* YBiV2O8 (I-4m2): DFT (r2SCAN) (remark: without LO-TO splitting) highest optical phonon frequency at Γ 893 cm^-1